Calculated properties

At the HSEsol level, a zinc-on-indium antisite defect in InGaZnO₄ (P2/m) (no cation disorder, lowest-energy defect geometry at each charge) (remark: the supercell may bias an open shell's anisotropy; not checked against measurements) shows a lowest principal value of the elastic dipole (positive if it expands the crystal) (charge 0) of -8.6 eV, a middle principal value of the elastic dipole (positive if it expands the crystal) (charge 0) of -7.7 eV and a highest principal value of the elastic dipole (positive if it expands the crystal) (charge 0) of -2.8 eV.
According to rev-vdW-DF2//r²SCAN+rVV10, the reaction O-H* + Mo(PhEt)2 → O-Mo(PhEt)(PhEt·H)* (Mo(PhEt)2 = bis(ethylbenzene)molybdenum) at a full inhibitor layer of bis(dimethylamino)dimethylsilane (bound by SiMe2(NMe2)2 + H* → SiC4H12N* + C2H7N; 2.1 per nm²), less one molecule per cell, on amorphous SiO2 with 4.1 OH per nm² (1.45 nm² cell) (remark: not checked against measurements; one patch of a glass that a learned potential made; the reference layer relaxed to a lower form; the slab has a lower form) has a reaction energy (from the separated reactants to the adsorbed products) of 0.05 eV.
At the harmonic transition-state theory on rev-vdW-DF2 level, the reaction Ru(cymene)(tmm)* → Ru(cyclo[C(CH(CH3)2)CHCHC(CH2)CHCH])(tmm)* + H* on Ru(0001) precovered with 5.0 H per nm² (1.59 nm² cell, cymene: p-cymene, tmm: trimethylenemethane) (remark: this method missed its lab check on clean surfaces' barriers; the search may have missed a lower arrangement of the layer; may be too fast, as any rise to the separated fragments isn't counted) shows a log10 of the forward rate constant in s⁻¹ (200 °C) of 11.3, a log10 of the forward rate constant in s⁻¹ (300 °C) of 11.6 and a log10 of the forward rate constant in s⁻¹ (400 °C) of 11.8.